DFT results

Crystal; Symmetry; Method; Unscreened intraband plasma energy [eV]; Lowest principal unscreened plasma frequency [eV]; LSPR quality factor −ε′/ε″ (λ = 633 nm); Solar-weighted absorptance of an optically thick sample [%]; Visible transmittance T_vis at a film thickness of 10 nm [%]; Width of the photon-energy range with hyperbolic dispersion [eV]
AgAu4Zn2; I4/mmm; r²SCAN; 6.35; 6.26; 1.8; 23; 35; 0.00